DFT-PBEsol run on Rh (Fm-3m), randomly placed Zn atoms on Rh sites, 5.8 per 100 lattice sites finished: density = 12.4 g/cc, ΔV/V0 vs. the defect-free crystal with equal site count (uncertainty ≥ 0.5 percentage points) = 0.0 %
DFT-r2SCAN run on amorphous oxide of In and Zn in the atomic ratio 1:5, Zn atom (neighbours O at 1.95, 1.98 and 2.05 Å; H at 1.57 Å; nearest metal Zn at 2.63 Å; 1.57 Å from the defect) at an O vacancy with one H 2.2 Å away (charge -1; as H on metal; the missing O was bonded to 4 Zn; the metals nearest to the vacant site are Zn at 1.6 Å, Zn at 1.6 Å, Zn at 1.9 Å, Zn at 2.3 Å and Zn at 3.4 Å) (remark: such values missed their lab check; a learned potential made the glass; it may ionize in a larger cell; metals trap two of the electrons, and in HSE06 such forms are almost never as stable as charge +1) finished: ⁶⁷Zn quadrupolar coupling constant C_Q = 23.8 MHz, electric-field-gradient (EFG) asymmetry η = 0.36
DFT-r2SCAN run on CrSi2 (P6222, hexagonal), cleavage fracture on (0001) planes, C40 structure, cleaved between layers 2.10 Å apart, both surfaces terminated by Cr and Si finished: unrelaxed separation energy at an opening displacement of 0.15 Å = 0.190 J m⁻², unrelaxed separation energy at an opening displacement of 0.3 Å = 0.628 J m⁻², unrelaxed separation energy at an opening displacement of 0.45 Å = 1.173 J m⁻², unrelaxed separation energy at an opening displacement of 0.6 Å = 1.731 J m⁻², unrelaxed separation energy at an opening displacement of 0.8 Å = 2.393 J m⁻², unrelaxed separation energy at an opening displacement of 1.05 Å = 3.009 J m⁻²
DFT-r2SCAN run on amorphous oxide of Ga and Zn in the atomic ratio 1:2, O atom (bonded to 1 Ga and 3 Zn; 3.21 Å from the defect) at an O vacancy holding one H (charge +1; as H on metal; the missing O was bonded to 1 Ga and 2 Zn; nearest metals Ga at 1.8 Å, Zn at 1.9 Å, Zn at 2.4 Å, Zn at 3.3 Å and Zn at 3.4 Å) (remark: not checked against measurements; a learned potential made the glass; without the cell's charged background, about 0.2 eV higher per unit of positive charge; with the core hole its sign may differ) finished: initial-state O 1s core-level binding energy shift relative to the O average in the defect-free film = 0.41 eV, O 1s binding energy shift in the initial-state approximation, relative to the same atom without the defect = 0.12 eV